{"formula": "trigonal ordered Ba0.75Sr0.25Si2", "sg": "P-3m1", "xc": "HSE06", "remark": "doubtful: it includes the strain energy of another functional's geometry", "formation energy referenced to the P-3m1 phases of BaSi2 and SrSi2 [meV per atom]": 2.863}
{"formula": "hexagonal Fe3In", "sg": "P63/mmc", "case": "neutral Fe-on-In antisite, supercell size: 24 atoms", "xc": "r2SCAN", "average outward displacement of the defect's nearest neighbors [Å]": -0.119, "largest displacement of a host atom [Å]": 0.408}